Computed values

Calculations on hexagonal Sn3Sr2Zn6 [P-62m, hexagonal] with r²SCAN yield a D(EF) with spin-orbit interaction of 0.20 per eV per atom.
Calculations on tetragonal Ag2AlCuTe4 [I-4, tetragonal] with r²SCAN+rVV10 yield a D(EF) with spin-orbit interaction of 0.61 per eV per atom.
Calculations on monoclinic Pd4PtTi2 [C2/m, monoclinic] with r²SCAN yield a D(EF) with spin-orbit interaction of 0.44 per eV per atom.
Calculations on Hg2Cr2TiS6 [C2/m] with r²SCAN+rVV10 yield a D(EF) with spin-orbit interaction of 0.18 per eV per atom.
Calculations on Ba6Au5Sb [Immm] with r²SCAN yield a D(EF) with spin-orbit interaction of 0.71 per eV per atom.
With r²SCAN, we obtain for monoclinic GaSn2Sr8 [C2/m, monoclinic] a D(EF) with spin-orbit interaction of 0.38 per eV per atom.
With r²SCAN, we obtain for trigonal Ba2Bi7Pd12 [P-3, trigonal] a D(EF) with spin-orbit interaction of 0.50 per eV per atom.
Calculations on monoclinic GdPaRh2 [P2_1/m, monoclinic] with r²SCAN yield a D(EF) with spin-orbit interaction of 0.66 per eV per atom.
With r²SCAN, we obtain for tetragonal Ge2PtRuY [I-4m2, tetragonal] a D(EF) with spin-orbit interaction of 0.39 per eV per atom.
Calculations on tetragonal Pt [I4/mmm, tetragonal] with r²SCAN yield a D(EF) with spin-orbit interaction of 1.01 per eV per atom and an atomisation energy per atom including spin-orbit effects of 5.05 eV atom⁻¹. When Pt (fcc, Fm-3m) is measured, the cohesive energy is 564 kJ/mol (0 K).
Calculations on TaNbSe3 [Ama2] with r²SCAN+rVV10 yield a D(EF) with spin-orbit interaction of 0.23 per eV per atom.
Calculations on monoclinic Au3In8Sr3 [C2/m, monoclinic] with r²SCAN yield a D(EF) with spin-orbit interaction of 0.33 per eV per atom.
With r²SCAN, we obtain for rhombohedral Au6NiZn12 [R-3m, rhombohedral] a D(EF) with spin-orbit interaction of 0.27 per eV per atom.
With r²SCAN, we obtain for tetragonal AuFe2Ni [P4/mmm, tetragonal] a D(EF) with spin-orbit interaction of 0.43 per eV per atom.
Calculations on trigonal Ba3O9ScTe2 [P-3m1, trigonal] with r²SCAN yield a D(EF) with spin-orbit interaction of 0.12 per eV per atom.
Calculations on rhombohedral AuGa12Zn6 [R-3, rhombohedral] with r²SCAN yield a D(EF) with spin-orbit interaction of 0.27 per eV per atom.
Calculations on hexagonal Bi3CuZr5 [P6_3/mcm, hexagonal] with r²SCAN yield a D(EF) with spin-orbit interaction of 0.51 per eV per atom.
Calculations on monoclinic BaBiGePt2 [P2_1/m, monoclinic] with r²SCAN yield a D(EF) with spin-orbit interaction of 0.34 per eV per atom.
Calculations on monoclinic Nb3Se8W [Cm, monoclinic] with r²SCAN+rVV10 yield a D(EF) with spin-orbit interaction of 0.16 per eV per atom.
Calculations on orthorhombic HfLaRh2 [Cmcm, orthorhombic] with r²SCAN yield a D(EF) with spin-orbit interaction of 0.59 per eV per atom and an atomisation energy per atom including spin-orbit effects of 5.93 eV atom⁻¹.
Calculations on rhombohedral In4Ir2Zn [R-3m, rhombohedral] with r²SCAN yield a D(EF) with spin-orbit interaction of 0.42 per eV per atom.
With r²SCAN, we obtain for hexagonal BGa2Hf6 [P-62m, hexagonal] a D(EF) with spin-orbit interaction of 0.73 per eV per atom.
With r²SCAN, we obtain for hexagonal CuSn2Zr6 [P-62m, hexagonal] a D(EF) with spin-orbit interaction of 0.86 per eV per atom.
With r²SCAN, we obtain for orthorhombic Mo7Ta [Pmmm, orthorhombic] a D(EF) with spin-orbit interaction of 0.48 per eV per atom.
With r²SCAN, we obtain for orthorhombic B3HfZr [Cmcm, orthorhombic] a D(EF) with spin-orbit interaction of 0.23 per eV per atom and an atomisation energy per atom including spin-orbit effects of 6.99 eV atom⁻¹.
With r²SCAN, we obtain for orthorhombic Au2NiPd5 [Pbam, orthorhombic] a D(EF) with spin-orbit interaction of 0.67 per eV per atom.
With r²SCAN, we obtain for hexagonal AsC2Nb4Sb [P-6m2, hexagonal] a D(EF) with spin-orbit interaction of 0.46 per eV per atom.
With r²SCAN, we obtain for orthorhombic CaPtZn [Pnma, orthorhombic] a D(EF) with spin-orbit interaction of 0.34 per eV per atom and an atomisation energy per atom including spin-orbit effects of 3.73 eV atom⁻¹.
Calculations on tetragonal AuInZr2 [P4/mmm, tetragonal] with r²SCAN yield a D(EF) with spin-orbit interaction of 0.77 per eV per atom.
With r²SCAN, we obtain for Ni2AuSe4 [P-1] a D(EF) with spin-orbit interaction of 0.58 per eV per atom.
With r²SCAN+rVV10, we obtain for AgIn3Te4 [P-4m2] a D(EF) with spin-orbit interaction of 0.014 per eV per atom.
With r²SCAN, we obtain for rhombohedral Ag3NiS8Sb3 [R-3m, rhombohedral] a D(EF) with spin-orbit interaction of 0.25 per eV per atom.